Simulation summary

[TM] CaLaZn (space group I4mm), +0.8% uniaxial strain along [100]: density of states within about 0.2 eV of the Fermi energy = 0.950 states/eV per atom, ⟨vF⟩ = 2.547 10⁵ m/s
[HSE06+D3(BJ)] As2SSe2 (space group C2/m, monoclinic), external pressure of 2 GPa (remark: doubtful): strong-absorption edge at α = 10 × 10⁴ cm⁻¹ = 1.490 eV, extinction coefficient at 589 nm = 1.659
[DFT (r2SCAN)] Ba2Si3O8 (space group P21): distance from oxygen to the closest atom in its first coordination shell = 1.580 Å, distance from oxygen to the furthest atom in its first coordination sphere = 1.670 Å
[rMS-RPBEl] La2Pd3CuIn4 (space group P-4m2), on the lattice of La2Pd3CuAl4 (remark: doubtful): density of states within about 0.2 eV of the Fermi energy = 0.562 states/eV per atom
[DFT (LDA)] Mn2FeCo (space group Imm2, orthorhombic) (remark: without LO-TO splitting): highest Γ-point phonon frequency = 323 cm^-1
[hybrid DFT (HSE06)] HfPt3 (space group Pm-3m, cubic), lattice parameters set to CrPt3 values: bulk modulus K = 365 GPa
[DFT (r2SCAN)] Ti3Si4C7 (space group R3m, rhombohedral), external pressure of 4.5 GPa: volume strain εV = -2.175 %
[DFT-PBEsol] Pt2PdMn3 (space group P3m1), spins ferromagnetic: lattice parameter a = 2.742 Å, cell length c = 12.73 Å, ρ_calc = 13.25 g/cm^3, nearest-neighbor distance averaged over all atoms = 2.580 Å
[DFT (r2SCAN)] Cu3IrIn8 (space group Pm-3m, cubic), external pressure of 4.5 GPa (remark: doubtful): density of states within about 0.4 eV of the Fermi energy = 0.389 states/eV per atom
[rev-vdW-DF2] PtS2F2 (space group C2/m): density of states within about 0.2 eV of the Fermi energy = 0.489 states/eV per atom
[PET-OMat-S (machine-learned potential)] CoPt3Al12 (space group P4/mmm): V/N = 14.7 Å³ per atom
[MACE-MPA-0 (machine-learned potential)] Ba3SrTaNbO9 (space group P3m1, trigonal), biaxially strained by +3% in the (0001) plane: strain energy Es = 14.66 meV atom⁻¹, mean in-plane stress σ∥ (positive = tensile) = 4.765 GPa
[hybrid DFT (HSE06)] ordered Y2Se0.5Te2.5 (space group C2/m, monoclinic), biaxially strained by +2.4% in the (010) plane: theoretical minimum direct band gap = 0.434 eV, strain energy Es = 8.131 meV atom⁻¹, mean in-plane stress σ∥ (positive = tensile) = 1.536 GPa
[DFT (LDA)] TiVS4 (space group P-3m1, trigonal) (remark: doubtful): V/N = 16.2 Å³ per atom
[hybrid DFT (HSE06)] MoIrRu3Ni3 (space group P-4m2, tetragonal), lattice parameters set to MoIrCo3Ni3 values: density of states within about 0.2 eV of the Fermi energy = 0.691 states/eV per atom
[hybrid DFT (HSE06)] La2PdNiBi2 (space group P-6m2, hexagonal): bulk modulus K = 77 GPa